the RhCp(cod)/CH₃OH thermal ALD process for Rh on Rh(211) (doses: 10 Pa for 2 s then 100 Pa for 10 s, with 5 s purges, cod: 1,5-cyclooctadiene) was studied in a mean-field microkinetic model on RPBE//rev-vdW-DF2 (worse than guessing on published processes) (remark: this model missed its lab check; every site acts as a step edge in the model; the precursor already loosens a ligand as it lands; the model has no sink for the precursor's carbon, so any that stays limits growth; no growth of Rh; that may be false, as this functional puts deposition too far uphill), where its net growth per cycle (GPC) of Rh at 100 °C equals 0.00 atoms/nm², its net growth per cycle (GPC) of Rh at 200 °C equals 0.00 atoms/nm² and its net growth per cycle (GPC) of Rh at 300 °C equals 0.00 atoms/nm².
Within a mean-field microkinetic model on r2SCAN+rVV10//rev-vdW-DF2 (worse than guessing on published processes), thermal ALD of RhSi on Si-terminated MnP-type RhSi(011) (axes b < a < c) from Rh(C2H4)2Cp, then SiHCl3, then H2 (doses: 10 Pa for 2 s then 100 Pa for 10 s then 100 Pa for 10 s, with 5 s purges) (remark: this model missed its lab check; the model has no sink for the precursor's carbon, so any that stays limits growth; some by-products' volatility is assumed; self-limited growth) is found to have a net growth per cycle (GPC) of Rh at 400 °C of 3.0 atoms/nm² and a net growth per cycle (GPC) of Si at 400 °C of 2.5 atoms/nm².